{"formula": "triclinic Mg2HgZnSeTe3", "sg": "P1", "xc": "DFT (PBEsol)", "electron effective mass [mₑ]": 0.09}
{"formula": "rhombohedral KCN (potassium cyanide)", "sg": "R3m", "case": "at 20 GPa", "xc": "TM", "electron effective mass [mₑ]": 0.63}
{"formula": "TlInF6", "sg": "R-3", "xc": "r2SCAN meta-GGA", "electron effective mass [mₑ]": 0.53}
{"formula": "tetragonal AgCuMgSiSe4", "sg": "I-4", "xc": "r2SCAN meta-GGA", "electron effective mass [mₑ]": 0.16}
{"formula": "tetragonal ordered CdSe0.5Te0.5", "sg": "P-4m2", "xc": "r2SCAN meta-GGA", "electron effective mass [mₑ]": 0.09}
{"formula": "Mg2CdI6", "sg": "C2/m", "case": "at 4 GPa", "xc": "rev-vdW-DF2", "electron effective mass [mₑ]": 0.50}
{"formula": "CaSn2O5", "sg": "C2/c", "xc": "PBEsol+D3", "electron effective mass [mₑ]": 0.28}
{"formula": "orthorhombic Ga4BAs2Sb3", "sg": "Imm2", "xc": "r2SCAN meta-GGA", "electron effective mass [mₑ]": 0.05}
{"formula": "orthorhombic Y2SiO5 (yttrium oxyorthosilicate)", "sg": "Pnma", "xc": "DFT (PBEsol)", "electron effective mass [mₑ]": 0.51}
{"formula": "monoclinic Li2Ga2S3Te", "sg": "C2", "xc": "DFT (PBEsol)", "electron effective mass [mₑ]": 0.32}
{"formula": "hexagonal BaPtS3", "sg": "P6_3/mmc", "xc": "r2SCAN meta-GGA", "electron effective mass [mₑ]": 0.42}
{"formula": "rhombohedral ZrSn2S6", "sg": "R-3", "xc": "HSE06+D3(BJ)", "electron effective mass [mₑ]": 0.49}
{"formula": "cinnabar-type mercury(II) selenide", "case": "+1.2% shear strain between [11-20] and [1-100]", "xc": "rev-vdW-DF2", "electron effective mass [mₑ]": 1.21, "measured": "unstrained HgSe (zinc blende, F-43m): electron mass = 0.03 m_e"}
{"formula": "orthorhombic PbZrF6 (lead hexafluorozirconate)", "sg": "Cmme", "xc": "r2SCAN meta-GGA", "remark": "doubtful", "electron effective mass [mₑ]": 1.93}
{"formula": "monoclinic Sn4Hg2S3Te3", "sg": "Pm", "case": "at 4 GPa", "xc": "r2SCAN+rVV10", "electron effective mass [mₑ]": 0.17}
{"formula": "ScInTeS5", "sg": "P1", "xc": "DFT (PBEsol)", "electron effective mass [mₑ]": 1.10}
{"formula": "orthorhombic Al2BiSbO8", "sg": "Immm", "xc": "MS1", "electron effective mass [mₑ]": 0.20}
{"formula": "zinc-blende CdS", "sg": "F-43m", "xc": "DFT (PBEsol)", "electron effective mass [mₑ]": 0.11, "measured": "CdS (phase not stated): electron mass = 0.2 m_e (isotropic)"}
{"formula": "monoclinic FeSbTe", "sg": "P2_1/c", "case": "+1.5% uniaxial strain along [100]", "xc": "DFT (PBEsol)", "electron effective mass [mₑ]": 1.69}
{"formula": "ε-tellurium(IV) iodide", "case": "+2.4% biaxial strain in the (001) plane", "xc": "rev-vdW-DF2", "electron effective mass [mₑ]": 1.62}
{"formula": "monoclinic C6H3Cl2NO2", "sg": "P2_1/m", "case": "at 6 GPa", "xc": "r2SCAN+D3(BJ)", "remark": "doubtful: two programs disagree under rVV10", "electron effective mass [mₑ]": 1.77}
{"formula": "HgZn4S3Se2", "sg": "I-4m2", "xc": "DFT (PBEsol)", "electron effective mass [mₑ]": 0.10}
{"formula": "monoclinic C5H8F4N2O", "sg": "C2/c", "case": "+1.5% biaxial strain in the (001) plane", "xc": "r2SCAN+rVV10", "electron effective mass [mₑ]": 2.64}
{"formula": "GaS", "sg": "R-3m", "case": "-2% biaxial strain in the (10-10) plane", "xc": "rev-vdW-DF2", "remark": "doubtful", "electron effective mass [mₑ]": 0.34}
{"formula": "triclinic C12H4N2Te2", "sg": "P-1", "xc": "SG4", "electron effective mass [mₑ]": 2.12}
{"formula": "monoclinic C2N4O4S3", "sg": "C2/c", "xc": "rVV10", "electron effective mass [mₑ]": 2.89}
{"formula": "orthorhombic Li3PSe4 (lithium tetraselenophosphate)", "sg": "Pmn2_1", "case": "-0.8% biaxial strain in the (010) plane", "xc": "HISS", "remark": "doubtful", "electron effective mass [mₑ]": 0.61}
{"formula": "brownmillerite Sr2In2O5", "sg": "Ima2", "case": "-1.6% biaxial strain in the (100) plane", "xc": "DFT (PBEsol)", "electron effective mass [mₑ]": 0.30}
{"formula": "monoclinic PtTe2O8", "sg": "C2/m", "xc": "r2SCAN+rVV10", "electron effective mass [mₑ]": 0.51}
{"formula": "C3H9ClSi", "sg": "P21/m", "case": "+3% biaxial strain in the (100) plane", "xc": "HSE06+D3", "electron effective mass [mₑ]": 0.55}
{"formula": "trigonal SiP2O6F2", "sg": "P-3", "case": "+1.5% biaxial strain in the (0001) plane, other dimensions held", "xc": "r2SCAN+D3(BJ)", "electron effective mass [mₑ]": 0.55}
{"formula": "Sc2Hg3Sb4", "sg": "P-43m", "xc": "DFT (PBEsol)", "electron effective mass [mₑ]": 0.40}